DFT results

According to DFT-PBE, a sheet of CdGeBrCl5 (remark: doubtful: it includes the strain energy of another functional's geometry) has an alloy formation energy referenced to the corresponding CdGeBr6 and CdGeCl6 sheets of 0.876 meV/atom.
At the DFT-PBE level, EuGe2-type CaSi2 shows a density of states within about 0.2 eV of the Fermi energy of 0.184 states/eV per atom and a Fermi-surface average of v_F of 6.357 10⁵ m/s.
According to DFT-PBE, a (010) film of intermetallic IrPt (~8 Å thick, outermost Ir replaced by Ag) has a density of states within about 0.2 eV of the Fermi energy of 1.083 states/eV per atom.
According to DFT-PBE, the neutral tungsten vacancy (V_W) in MoWSeTe3 in P3m1, #156 (pure-element reservoirs, 24-atom supercell) (remark: doubtful: it includes the strain energy of another functional's geometry) has an E_form of 2.3 eV.
At the DFT-PBEsol level, a sheet of skippenite (Bi2Se2Te) in R-3m, #166 (layer count 3) shows a VBM depth below vacuum of 5.3 eV.
According to DFT-PBE, In substituting for Al in Ga3AlO6 in R3 (1 in 4) has a unit-cell edge length a of 5.053 Å, a cell parameter along the c axis of 13.64 Å, a mean dopant–neighbour distance over the 6 closest atoms of 2.149 Å and a change in average atomic volume of 3.079 %.
At the DFT (r2SCAN) level, a sheet of AlB2N3 shows an E_vac − E_CBM of 1.3 eV.
According to DFT (LDA), a sheet of Sb6SSe4Te4 in Cm (2 layers) (remark: doubtful) has an E_vac − E_CBM of 5.2 eV.
According to DFT-PBEsol, the gallium aluminum phosphide Ga2AlP3 in I-4m2, #119 has a cell volume per atom of 20 Å3/atom.
At the DFT (LDA) level, Pd in Fm-3m, #225 (remark: doubtful) shows a density of states within about 0.4 eV of the Fermi energy of 1.676 states/eV per atom.
According to DFT-PBE, Nb2GeS in Imm2, #44 (remark: doubtful) has a density of states within about 0.2 eV of the Fermi energy of 0.202 states/eV per atom.
According to DFT-PBEsol, the aluminum gallium arsenide AlGaAs2 in I-4m2, #119 has a unit-cell edge length a of 8.052 Å and a cell parameter along the c axis of 11.35 Å.
According to DFT-PBE, a neutral nitrogen antisite on the phosphorus site (N_P) (next to 1 Al and 3 In) in AlIn2NP2 in P3m1, #156 (pure-element reservoirs, 24-atom supercell) (remark: doubtful: it includes the strain energy of another functional's geometry) has an E_form of -0.2 eV.
According to PET-OMAD-S (machine-learned potential), the (10-10) surface of titanium tantalum carbide TiTaC2 in R-3m, #166 (t_film = 4.5 Å) has a surface energy of 4.3 J/m².
According to DFT (r2SCAN), a sheet of ScSbSe2Te in R3m, #160 (1 layer thick) (remark: doubtful) has a VBM depth below vacuum of 5.9 eV.
As measured, bulk CdSe (wurtzite, P63mc) has a band gap of 1.73 eV. According to HSE06+D3(BJ), the (10-10) surface of wurtzite CdSe in P63mc, #186 (t_film = 11.4 Å) has a calculated E_g (direct) of 2.001 eV.